First-principles data

gaseous ZnMe(dmae), name: (2-dimethylaminoethoxo)(methyl)zinc
functional: binary-encounter-Bethe (BEB) theory on G0W0 levels//ωB97X-D3(BJ)
remark: not checked against measurements
kiz (Maxwellian, Te = 2 eV): 5.3e-16 m³/s
kiz (Maxwellian, Te = 3 eV): 4e-15 m³/s
kiz (Maxwellian, Te = 5 eV): 2.6e-14 m³/s
kiz (Maxwellian, Te = 10 eV): 1.4e-13 m³/s